Computed values

Compound	Space group	Theory	Calculated onset above band gap [eV]	Onset of direct absorption at 10 per μm [eV]	Direct absorption at 589 nm [per μm]	Efficiency of an ideal solar cell 0.5 μm thick by direct absorption [%]
NbTl₂SCl₅	#107	r2SCAN+rVV10 shifted to the HSE06 gap	0.76	3.48	0.00	2.1
Cr₂PdO₆	#58	r2SCAN+U shifted to the HSE06 gap	0.02	2.21	0.00	19.4